PBEsol+SOC gives HfNbRuNi (P4mm, #99) a calculated band gap of 0.00 eV.
PBEsol gives SrMgZnF₆ (P312, #149) a volume per atom of 13.9 Å³/atom.
SevenNet-l3i5 (machine-learned potential) gives ZrAgF₆ (Fm-3m, #225) a longitudinal acoustic velocity (polycrystalline average) of 4.923 km/s, a polycrystalline transverse sound velocity of 0.951 km/s and a Θ_D (elastic) of 120.5 K.
r²SCAN gives CaSnS₃ (Cmcm, #63) a Θ_D (elastic) of 355.1 K.
MS-B86bl predicts that ordered RuAsTe₀.₅Se₀.₅ (P-1, #2) (on the lattice of Fe2As2TeSe) (remark: doubtful) has an orientationally averaged effective hole mass (harmonic average) of 0.583 m_0.
PBEsol gives ZrCoNiZn (F222, #22) (+3% biaxial strain in the (110) plane, other dimensions held) (remark: doubtful: it relaxed to a cell whose proportions differ from the given one's by over 8%) a D(E) averaged from about 0.2 eV below to about 0.2 eV above E_F of 0.783 states/eV per atom, a Fermi-surface average of v_F of 3.140 10⁵ m/s, a total energy per atom referenced to zero strain of 23.58 meV atom⁻¹ and a mean biaxial stress (tension positive) of 9.103 GPa.
DD-RSH-CAM predicts that C₈H₁₈As₂O₄ (C2/m, #12) (at 4 GPa) has a calculated E_g^dir of 7.240 eV.
MACE-MPA-0 (machine-learned potential) gives Nb₅W₄ (I4/mmm, #139) a volume per atom of 17.2 Å³/atom.
HSE06 predicts that ZrTa₂W₈ (C2/m, #12) has a D(E) averaged from about 0.4 eV below to about 0.4 eV above E_F of 0.425 states/eV per atom.
SCAN+rVV10 predicts that tetragonal SrHfO₃ (I4/mcm, #140) (+0.75% uniaxial strain along [110]) has a total energy per atom referenced to zero strain of 0.616 meV atom⁻¹ and a uniaxial tensile stress (negative in compression) of 2.153 GPa.
HSE06 predicts that Ni2CuAl (P4/mmm) has a softest optical mode frequency at q = 0 (negative if unstable) of 168.3 cm⁻¹.
GAM predicts that Ba₂OTe (P4/nmm, #129) (-3% biaxial strain in the (001) plane) has an energy at which optical absorption first reaches 10 per micrometre of 2.833 eV, a reflectivity at 589 nm of 21.85 %, a n(589 nm) of 2.753, an extinction coefficient at 589 nm of 0.079, a n(193 nm) of 1.293 and an extinction coefficient at 193 nm of 1.814.